Simulation summary

crystal & space group & system & method & result \\
\hline
ordered Sn$_{0.5}$Ge$_{0.25}$Si$_{0.25}$ & P2$_{1}$/m & - & r²SCAN & calculated density 4.90 g/cm3; energy above the lowest-energy combination of other phases 35 meV per atom; crystal binding energy relative to isolated atoms 3.73 eV per atom; D(E$_{F}$) 0.00 per eV per atom \\
YMnInO5 & P4/nmm & - & r2SCAN+U & calculated density 5.89 g/cm3; energy above the lowest-energy combination of other phases 299 meV per atom \\
aluminum molybdenum nitride (AlMo$_{4}$N$_{8}$) & P$\bar{1}$ & treated as non-magnetic & r²SCAN & calculated density 3.30 g/cm3; crystal binding energy relative to isolated atoms 5.43 eV per atom \\
thallium palladium titanium oxide (TlPd$_{2}$TiO$_{5}$) & Pmma & - & r²SCAN & calculated density 7.90 g/cm3; energy above the lowest-energy combination of other phases 115 meV per atom; crystal binding energy relative to isolated atoms 4.73 eV per atom; D(E$_{F}$) 0.24 per eV per atom \\
Ru2VO6 & P21 & - & r2SCAN+U & calculated density 6.31 g/cm3; energy above the lowest-energy combination of other phases 10 meV per atom \\
titanium sulfide (Ti$_{3}$S) & Cmcm & - & r²SCAN & calculated density 4.86 g/cm3; energy above the lowest-energy combination of other phases -13 meV per atom; crystal binding energy relative to isolated atoms 5.17 eV per atom; D(E$_{F}$) 0.64 per eV per atom \\
hafnium tungsten carbide (HfW$_{4}$C$_{5}$) & R3m & - & r²SCAN & calculated density 14.98 g/cm3; energy above the lowest-energy combination of other phases 99 meV per atom; crystal binding energy relative to isolated atoms 7.89 eV per atom; D(E$_{F}$) 0.11 per eV per atom \\
Be4SiC3 & R-3m & - & r²SCAN & calculated density 2.95 g/cm3; energy above the lowest-energy combination of other phases 249 meV per atom; crystal binding energy relative to isolated atoms 5.38 eV per atom \\